Simulation summary

orthorhombic Y₂Mo₃O₁₂(010) slab (space group Pbcn), terminated by 2 O, with 2 O, Mo and 2 Mo beneath, from the bulk band edges
functional: r2SCAN
ionization potential: 9.76 eV

trigonal Te(112̄0) slab (space group P3₁21), terminated by 2 Te, with Te beneath, from the bulk band edges
functional: HSE06
ionization potential: 4.81 eV
experiment: Te (P3121): ionisation energy 4.9 eV (photoemission threshold)